Calculated properties

formula  space group  system  theory  result
chalcopyrite MgSnSb₂  -  temperature: 600, bands: hse06, carriers: electrons, doping: 19  AMSET without the carriers' screening of phonons (r2SCAN's bands fitted to HSE06's, with spin-orbit coupling)  Fröhlich scattering fraction for electrons in the impurity-free crystal at 600 K 74 %; intrinsic electron–polar-phonon scattering rate at 600 K 25.8 per ps; n-type Seebeck coefficient S (10¹⁹ cm⁻³, 600 K, AMSET) -374 μV/K
Cu1 Ge2 P3  Cc  temperature: 600, bands: hse06, carriers: electrons, doping: 19  AMSET without the carriers' screening of phonons (r2SCAN's bands fitted to HSE06's, with spin-orbit coupling)  Fröhlich scattering fraction for electrons in the impurity-free crystal at 600 K 73 %; intrinsic electron–polar-phonon scattering rate at 600 K 7.4 per ps; n-type Seebeck coefficient S (10¹⁹ cm⁻³, 600 K, AMSET) -255 μV/K
chalcopyrite AgGaTe₂  -  temperature: 600, bands: hse06, carriers: electrons, doping: 19  AMSET without the carriers' screening of phonons (r2SCAN's bands fitted to HSE06's, with spin-orbit coupling)  Fröhlich scattering fraction for electrons in the impurity-free crystal at 600 K 90 %; intrinsic electron–polar-phonon scattering rate at 600 K 24.6 per ps; electron conductivity σn at 600 K (10¹⁹ electrons/cm³, AMSET) 436 S/cm; n-type Seebeck coefficient S (10¹⁹ cm⁻³, 600 K, AMSET) -126 μV/K
pyrite-type ZnSe₂  -  temperature: 600, bands: hse06, carriers: electrons, doping: 19  AMSET without the carriers' screening of phonons (r2SCAN's bands fitted to HSE06's, with spin-orbit coupling)  Fröhlich scattering fraction for electrons in the impurity-free crystal at 600 K 88 %; intrinsic electron–polar-phonon scattering rate at 600 K 153.4 per ps; n-type Seebeck coefficient S (10¹⁹ cm⁻³, 600 K, AMSET) -447 μV/K
Ca1 Sn4 Te5  I4/m  temperature: 600, bands: hse06, carriers: electrons, doping: 19  AMSET without the carriers' screening of phonons (r2SCAN's bands fitted to HSE06's, with spin-orbit coupling)  Fröhlich scattering fraction for electrons in the impurity-free crystal at 600 K 88 %; intrinsic electron–polar-phonon scattering rate at 600 K 80.2 per ps; n-type Seebeck coefficient S (10¹⁹ cm⁻³, 600 K, AMSET) -372 μV/K
As3 In5 Se3  Pmm2  -  AMSET without the carriers' screening of phonons (r2SCAN's bands fitted to HSE06's, with spin-orbit coupling)  Fröhlich scattering fraction for electrons in the impurity-free crystal at 600 K 97 %; AMSET peak σS² along the most favourable axis divided by σS² along the least favourable axis at equal n-type doping and 600 K 1.2; AMSET-calculated best-axis power factor (PF) at 600 K, maximized over electron concentration 5.3 μW/(cm K²); electron conductivity σn at 600 K (10¹⁹ electrons/cm³, AMSET) 314 S/cm; μe (n = 10¹⁹ cm⁻³, 600 K, AMSET) 196 cm2/V·s
Ga1 Ge2 Sb1 Te6  R3  temperature: 600, bands: hse06, carriers: electrons, doping: 19  AMSET without the carriers' screening of phonons (r2SCAN's bands fitted to HSE06's, with spin-orbit coupling)  Fröhlich scattering fraction for electrons in the impurity-free crystal at 600 K 89 %; intrinsic electron–polar-phonon scattering rate at 600 K 85.8 per ps; electron conductivity σn at 600 K (10¹⁹ electrons/cm³, AMSET) 57 S/cm; n-type Seebeck coefficient S (10¹⁹ cm⁻³, 600 K, AMSET) -411 μV/K
As6 Pt4 Sr1  C2/c  -  AMSET without the carriers' screening of phonons (r2SCAN's bands fitted to HSE06's, with spin-orbit coupling)  Fröhlich scattering fraction for electrons in the impurity-free crystal at 600 K 96 %; AMSET peak σS² along the most favourable axis divided by σS² along the least favourable axis at equal n-type doping and 600 K 1.9; AMSET-calculated best-axis power factor (PF) at 600 K, maximized over electron concentration 69.2 μW/(cm K²); electron conductivity σn at 600 K (10¹⁹ electrons/cm³, AMSET) 275 S/cm; μe (n = 10¹⁹ cm⁻³, 600 K, AMSET) 172 cm2/V·s
chalcopyrite CuGaTe₂  I4̄2d  temperature: 600, bands: hse06, carriers: electrons, doping: 19  AMSET without the carriers' screening of phonons (r2SCAN's bands fitted to HSE06's, with spin-orbit coupling)  Fröhlich scattering fraction for electrons in the impurity-free crystal at 600 K 83 %; intrinsic electron–polar-phonon scattering rate at 600 K 18.2 per ps; electron conductivity σn at 600 K (10¹⁹ electrons/cm³, AMSET) 354 S/cm; n-type Seebeck coefficient S (10¹⁹ cm⁻³, 600 K, AMSET) -195 μV/K
sulvanite-type Cu₃TaTe₄  -  temperature: 600, bands: hse06, carriers: electrons, doping: 19  AMSET without the carriers' screening of phonons (r2SCAN's bands fitted to HSE06's, with spin-orbit coupling)  Fröhlich scattering fraction for electrons in the impurity-free crystal at 600 K 75 %; intrinsic electron–polar-phonon scattering rate at 600 K 24.8 per ps; electron conductivity σn at 600 K (10¹⁹ electrons/cm³, AMSET) 39 S/cm; n-type Seebeck coefficient S (10¹⁹ cm⁻³, 600 K, AMSET) -517 μV/K
Ge1 Sn1 Te2  P6₃mc  -  AMSET without the carriers' screening of phonons (r2SCAN's bands fitted to HSE06's, with spin-orbit coupling)  Fröhlich scattering fraction for electrons in the impurity-free crystal at 600 K 77 %; AMSET peak σS² along the most favourable axis divided by σS² along the least favourable axis at equal n-type doping and 600 K 5.6; AMSET-calculated best-axis power factor (PF) at 600 K, maximized over electron concentration 61.8 μW/(cm K²); electron conductivity σn at 600 K (10¹⁹ electrons/cm³, AMSET) 114 S/cm; μe (n = 10¹⁹ cm⁻³, 600 K, AMSET) 68 cm2/V·s
Sb2 Te3  P3̄m1  temperature: 600, bands: hse06, carriers: electrons, doping: 19  AMSET without the carriers' screening of phonons (r2SCAN's bands fitted to HSE06's, with spin-orbit coupling)  Fröhlich scattering fraction for electrons in the impurity-free crystal at 600 K 88 %; intrinsic electron–polar-phonon scattering rate at 600 K 44.7 per ps; electron conductivity σn at 600 K (10¹⁹ electrons/cm³, AMSET) 239 S/cm; n-type Seebeck coefficient S (10¹⁹ cm⁻³, 600 K, AMSET) -235 μV/K